DFT results

According to HSE06, CrB-type YSi has a volume per atom of 21.5 A^3/atom. At the r2SCAN level, Al₄Rh [R3̄m] shows a volume per atom of 15.3 A^3/atom. At the PBEsol level, K₂SCl₄IBr [I4] shows a direction-averaged optical dielectric constant of 4.492 and a long-wavelength index of refraction (isotropic average) of 2.119. At the PBEsol level, Al₂RhRu₂Mo [P4mm] shows a DOS near EF (about ±0.2 eV) of 0.569 states/eV per atom, a GH of 112.6 GPa, a polycrystalline Young's modulus (Hill) of 292.6 GPa, an elastic modulus C11 of 391.3 GPa, an elastic modulus C12 of 125.4 GPa and an elastic modulus C13 of 213.1 GPa.